Calculated properties

InGa4NAs4 (R3m) by r2SCAN -> formation enthalpy -0.34 eV/atom
ZrTaW8 (P-1) by rev-vdW-DF2 (remark: doubtful: it includes the strain energy of another functional's geometry) -> formation enthalpy 0.00 eV/atom